Within hybrid DFT (HSE06), NaAg2SbO4 (P2/c) is found to have a computed direct gap Eg^dir of 2.08 eV.
NaBeH3 (sodium beryllium hydride) (Pnma, No. 62) was studied in hybrid DFT (HSE06), where its computed direct gap Eg^dir equals 5.11 eV, its volumetric mass density equals 1.13 g/cm3 and its decomposition energy ΔEd (compound minus competing phases) equals 10 meV per atom.
Ba4PtSe3 (barium platinum selenide) (R-3m, No. 166) was studied in r2SCAN+rVV10, where its minimum optical vibrational frequency equals 44 cm⁻¹ and its highest zone-centre phonon wavenumber with the longitudinal-optical (LO) correction equals 176 cm⁻¹.
CsPdH (cesium palladium hydride) (Cmcm, No. 63) was studied in DFT (r2SCAN), where its ΔHf equals -0.30 eV per atom.
Within DFT (PBEsol), the (30-32) facet of Sc-Cu-Cd compound ScCuCd (P-62m, No. 189) is found to have an E_vac − EF of 3.79 eV.
Within DFT (PBEsol), AgAuS (silver gold sulfide) (C2/m, No. 12) is found to have a computed Eg of 0.65 eV.
Within r2SCAN+rVV10, RbCaICl2 (Cmcm, No. 63) is found to have a magnetic moment of 0.00 μB/atom.
Within DFT (PBEsol), L21 CuAuZn2 is found to have a magnetic moment of 0.00 μB/atom.
Within DFT (r2SCAN), Mg5Ag3Sb (magnesium silver antimonide) (P63/mcm, No. 193) is found to have a volumetric mass density of 5.15 g/cm3, a decomposition energy ΔEd (compound minus competing phases) of 207 meV per atom, a cohesive energy per atom of 2.27 eV per atom and a density of states at the Fermi level of 0.33 per eV per atom.
Within DFT (r2SCAN), Al2TeSe4 (I4/m, No. 87) is found to have a high-frequency dielectric constant of 7.99.
Within DFT (r2SCAN), the Sr-Mg-Tl compound SrMgTl2 (Fm-3m, No. 225) is found to have a magnetic moment of 0.00 μB/atom.
Ca3AsN (Imma, No. 74) was studied in r2SCAN+rVV10, where its static εr equals 24.9.
RbBaCuZrO4 (P4/nmm, No. 129) was studied in r2SCAN, of the electrons alone, at long wavelengths, where its n equals 2.062 and its optical anisotropy Δn equals 0.092.
Within r2SCAN+rVV10, YBiOS2 (P4/nmm, No. 129) is found to have an electron DOS mass of 0.97 m₀, a minimum directional electron effective mass of 0.13 m₀, a m*e along the heaviest axis of 6.44 m₀, a vertical energy gap from the conduction band edge to the next band up of 0.20 eV, a valence-band DOS effective mass of 1.05 m₀ and a hole effective mass in the lightest direction of 0.11 m₀.
Within DFT (r2SCAN), NaCuH3 (sodium copper hydride) (I4/mmm, No. 139) is found to have a volumetric mass density of 3.57 g/cm3, a cohesive energy per atom of 2.48 eV per atom and a density of states at the Fermi level of 0.107 per eV per atom.
zinc platinocyanide (P-42m, No. 111) was studied in DFT (r2SCAN), where its high-frequency dielectric constant equals 3.25, its min ω_opt(Γ) equals 66 cm⁻¹ and its highest zone-centre phonon wavenumber with the longitudinal-optical (LO) correction equals 2268 cm⁻¹.